## ZnSn2O3 [Pmn2_1, no. 31], two-dimensional (2D) nanosheet, layer count 1
HSE12 results
electron affinity: 2.60 eV

## SnInTi4C2 [P-6m2, no. 187], (11-20) face, t_film = 4.7 Å
HSE12s results
work function: 3.67 eV

## Co2NiPd11Sb2 [I4/mmm]
PET-OMat-S (machine-learned potential) results
formation energy: -0.15 eV per atom

## Al3Cu2Ni3 [P-1, no. 2]
DFT (PBEsol) results
volume: 11.8 Å³ per atom

## GdCuO3 [Pnma]
MACE-MPA-0 (machine-learned potential) results
bulk modulus: 105 GPa

## CrW4V5 [P4/mmm, no. 123], (110) face, t_film = 6.4 Å
HSE12s results
density of states within about 0.2 eV of the Fermi level: 0.808 states/eV per atom

## NbY3O7 [C222_1, no. 20]
DFT (PBEsol) results
bulk modulus: 146 GPa

## SnNa2F6 [P-31m, no. 162], Pb substitutional on Na, substituted fraction x = 1/6
DFT (PBEsol) results
substitution energy: 3.76 eV